Calculated properties

Q: What does r2SCAN+rVV10 give for HfSiF8 (P42/m)?
A: The net magnetization is 0.00 μB/atom.

Q: What does r²SCAN give for Ba$_{3}$ZrO$_{5}$ (C2)?
A: The E$_{f}$ is -3.23 eV per atom.

Task: estimate the r²SCAN result for CaAl$_{5}$P$_{3}$ (Pm).
Answer: E$_{f}$ -0.61 eV per atom

Q: What does r²SCAN give for Ni$_{3}$AlSi$_{2}$ (P6/mmm)?
A: The modulus of rigidity (G) is 96 GPa and the modulus of elasticity in tension is 244 GPa.

Task: estimate the r2SCAN+rVV10 result for a (112)-oriented surface of Cu$_{2}$AuAsS$_{4}$ (I-42m).
Answer: surface formation energy 0.44 J/m²

Q: What does HSE06 give for Na$_{3}$Si$_{3}$N$_{5}$ (P-1)?
A: The E$_{f}$ is -0.84 eV per atom.

Q: What does r2SCAN+rVV10 give for NaSrSb (P6$_{3}$/mmc)?
A: The calculated energy gap is 0.56 eV.

Q: What does r²SCAN give for PdInF5 (P63/mmc)?
A: The net magnetization is 0.00 μB/atom.

Q: What does r²SCAN give for MgTaO$_{3}$ (P-1) (spin-unpolarized)?
A: The E$_{f}$ is -2.88 eV per atom.

Q: What does r2SCAN+rVV10 give for GeMoSe$_{5}$ (Immm)?
A: The V/N is 28.9 Å³ per atom.

Task: estimate the r²SCAN result for a (101)-oriented surface of Li$_{3}$BP$_{2}$O$_{8}$ (P-1).
Answer: surface formation energy 0.41 J/m²

Q: What does r2SCAN+U give for Cu$_{2}$O(SO$_{4}$) (I4$_{1}$/amd)?
A: The maximal altermagnetic spin-splitting energy is 0.37 eV, the average altermagnetic spin splitting is 0.089 eV and the energy of the lowest non-altermagnetic order relative to the lowest altermagnetic order is 2.9 meV per magnetic atom.

Q: What does r2SCAN+rVV10 give for a (001)-oriented surface of BaSbAs$_{2}$ (C2/m)?
A: The work function is 2.52 eV.

Task: estimate the r2SCAN+rVV10 result for MgMnFeS$_{3}$ (P1) (remark: the magnetic order is undecided).
Answer: net magnetization 0.11 μB/atom

Q: What does r²SCAN give for In5AlO4 (P-3m1)?
A: The density ρ is 6.70 g/cm3, the energy relative to competing phases is 53 meV atom⁻¹, the cohesive energy E$_{c}$ is 4.24 eV per atom and the N(E$_{F}$) is 0.15 per eV per atom.

Task: estimate the r²SCAN result for ZrRu$_{2}$O$_{5}$ (P2$_{1}$/c).
Answer: maximum local magnetic moment 1.02 μB, J$_{s}$ 0.00 T, magnitude of the spin polarisation of the Fermi-level density of states 0.00 % and magnetic energy difference ΔE = E$_{other}$ − E$_{FM}$ (lowest-energy other order) -22 meV per magnetic atom

Task: estimate the r2SCAN+U result for NiVF4 (P-421m).
Answer: density ρ 4.36 g/cm3 and energy relative to competing phases 53 meV atom⁻¹

Q: What does r²SCAN give for a (11-20)-oriented surface of Mn$_{4}$ZnGa (P3m1)?
A: The surface formation energy is 1.41 J/m².

Task: estimate the r²SCAN result for L12 Ni3Pt (Pm-3m).
Answer: calculated energy gap 0.00 eV

Task: estimate the r2SCAN+U result for ZnNi$_{4}$NbO$_{8}$ (R3m).
Answer: E$_{f}$ -1.65 eV per atom

Q: What does r²SCAN give for HfSn3 (Pm-3m)?
A: The density ρ is 9.32 g/cm3, the energy relative to competing phases is 348 meV atom⁻¹, the cohesive energy E$_{c}$ is 3.89 eV per atom and the N(E$_{F}$) is 0.68 per eV per atom.

Task: estimate the HSE06 result for NaLi$_{7}$I$_{8}$ (Fm-3m).
Answer: calculated electronic band gap E$_{g}$ with SOC included 4.77 eV

Q: What does r²SCAN give for L12 Fe3Ga (Pm-3m)?
A: The modulus of rigidity (G) is 62 GPa and the modulus of elasticity in tension is 166 GPa.

Q: What does r2SCAN+U give for a (001)-oriented surface of NiFe$_{2}$O$_{4}$ (Imma) (remark: may be polar)?
A: The surface formation energy is 1.28 J/m².

Task: estimate the r2SCAN+rVV10 result for ZnNiSb$_{2}$S$_{5}$ (Cm).
Answer: net magnetization 0.00 μB/atom

Task: estimate the r²SCAN result for NbGe$_{6}$ (C2).
Answer: V/N 20.7 Å³ per atom

Task: estimate the r²SCAN result for InMoO$_{3}$ (P-1).
Answer: maximum local magnetic moment 1.17 μB, J$_{s}$ 0.00 T and magnetic energy difference ΔE = E$_{other}$ − E$_{FM}$ (lowest-energy other order) -289 meV per magnetic atom

Q: What does PBEsol+DMFT at 600 K with a fixed double counting give for Cr$_{2}$Mn (P-3m1) (double counting: fixed, kelvin: 600)?
A: The relative DMFT spectral weight of the magnetic ions at the poorer gap edge (taken as 0 for no gap or a gap set by a wide band) is 0.00 %.

Task: estimate the r2SCAN+rVV10 result for CoSb2Te5 (P3).
Answer: net magnetization 0.00 μB/atom

Task: estimate the r²SCAN result for Fe2Ru3Ga (P4/mmm).
Answer: bulk modulus B 235 GPa

Task: estimate the r²SCAN result for PtAu2O5 (Pbam) (no spin).
Answer: V/N 13.8 Å³ per atom

Q: What does r2SCAN+U give for Zn$_{3}$FeO$_{4}$ (Pmn2$_{1}$)?
A: The V/N is 12.0 Å³ per atom.